DFT results

| Formula | Symmetry | Functional | D(E) averaged from about 0.2 eV below to about 0.2 eV above E_F [states/eV per atom] |
|---|---|---|---|
| Li2LaAl | Fm-3m | WC | 0.328 |